Calculated properties

With DFT (r2SCAN), we obtain for Sm2OTeF2 [P63/m] a ΔEf of -3.54 eV/atom.